Calculated properties

- Na5FBr4 (I4/mmm): PBE volume 27.0 A^3/atom
- SnGeSi2O8 (Pmmm): r2SCAN volume 9.3 A^3/atom